Computed values

r2SCAN+rVV10 run on Mo2CoAs3 (space group Pnma) finished: volume per atom = 15.3 Å^3/atom